Computed values

At the Boltzmann equation in PET-OMat, on a structure that the potential relaxed and DFT didn't level, Mn2F5 [P-1, no. 2] (temperature: 300) (remark: without scattering by spins) shows a lattice thermal conductivity along the c axis at 300 K (BTE, MLIP) of 1.86 W/mK.